Simulation summary

Q: What does DFT (PBEsol) give for a Ti4FeNi(101) slab in P4/mmm, #123 (11.3 Å slab)?
A: The surface energy is 2.5 J/m².